zinc-blende Ge<sub>0.5</sub>Si<sub>0.5</sub>, silicon-site nickel, modeled as ordered, uncharged defect by DFT (PBEsol) (remark: rough, as its electronic state depends on the k-points) -> distance from Ni to Ge (the 4 nearest Ge) 2.28 Å